Within harmonic transition-state theory on RPBE//rev-vdW-DF2, adsorbed AlCl3I → adsorbed AlCl2I + adsorbed Cl on η2-CuAl(001) with Al/Cu termination, lattice axes labelled so that b < c < a is found to have a log₁₀ of the forward rate constant k<sub>f</sub> (s⁻¹) at 200 °C of 12.5, a log₁₀ of the forward rate constant k<sub>f</sub> (s⁻¹) at 300 °C of 12.5, a log₁₀ of the forward rate constant k<sub>f</sub> (s⁻¹) at 400 °C of 12.5 and a log10 of the backward rate constant in site⁻¹ s⁻¹ at 300 °C and unit coverages of 8.4.